DFT results

1. SrCu2Au3 (space group P6/mmm): DFT-PBEsol computed energy gap 0.00 eV
2. BaAu2Sc2O5 (space group P4/mmm): hybrid DFT (HSE06) computed energy gap 0.00 eV